Calculated properties

In6P4SbAs (C222) / LDA (remark: doubtful: it includes the strain energy of another functional's geometry) / formation energy from the elements: -0.17 eV per atom